Computed values

Compound & Symmetry & System & Method & Remark & Result \\
\hline
Ni6In2Sn4BiSb & P1 & - & PBEsol & - & density of states within about 0.4 eV of the Fermi level 0.463 states/eV per atom \\
Ga$_{3}$B$_{2}$SbN$_{3}$As$_{3}$ & P31m, #157 & at a pressure of 4.5 GPa & LDA & - & density of states within about 0.4 eV of the Fermi level 0.205 states/eV per atom \\
Bi$_{2}$Si$_{3}$O$_{9}$ & P6$_{3}$/m, #176 & (10$\bar{1}$0) in-plane biaxial strain of +1.5%, no out-of-plane cell relaxation & r2SCAN & - & electron effective mass 0.82 m_e \\
TaGeNi12Ga2 & I4/mmm & -1.5% biaxial strain in the (001) plane & r2SCAN & - & lattice constant a 4.991 Å; lattice constant c 14.36 Å; density 10.19 g/cm³; mean distance to the nearest neighbour 2.479 Å; shortest distance from Ga to its first shell of neighbours 2.479 Å; longest distance from Ga to its first shell of neighbours 2.545 Å \\
Al$_{2}$Mg$_{2}$Se$_{3}$Te$_{2}$ & P$\bar{3}$m1, #164 & - & PET-OMAD-S+D3(BJ) (machine-learned potential) & - & formation energy -0.82 eV/atom \\
C$_{7}$H$_{5}$Br$_{2}$NO$_{2}$ & P$\bar{1}$, #2 & uniaxial strain ∥ [001]: -3%, transverse dimensions constant & HSE06+D3(BJ) & doubtful & electron effective mass 4.72 m_e \\
Cu3AsTe4 & Pmn21 & -0.75% biaxial strain in the (001) plane & r2SCAN & - & longest distance from Te to its first shell of neighbours 2.700 Å; strain normal to the (001) plane 0.514 % \\
La5As4Bi & I4/mmm & - & AM05 & doubtful: it includes the strain energy of another functional's geometry & formation energy -1.38 eV/atom \\
Ge$_{2}$N$_{2}$O & Imm2, #44 & biaxially strained by -1% in the (100) plane & PBEsol & - & hole mass (harmonic mean over directions) 1.376 m_e; energy relative to the unstrained cell 1.679 meV/atom; mean in-plane stress, positive in tension -1.680 GPa \\
ZnHgTe$_{2}$ & P3m1, #156 & - & vdW-DF2 & - & volume 36.6 Å³/atom \\
CuPtCo$_{3}$ & R3m, #160 & at a pressure of 2.5 GPa & CHGNet 0.3.0 (machine-learned potential) & - & volume 12.2 Å³/atom \\
LiS & P6$_{3}$/mmc, #194 & biaxially strained by +3% in the (0001) plane & MN15 & - & theoretical band gap 4.55 eV \\